When gaseous BMe3(thf)⁺ (doublet, cation of: trimethyl(tetrahydrofuran)boron) is calculated with ωB97X-D3(BJ), the largest carbon–boron–oxygen bond angle is 115 °.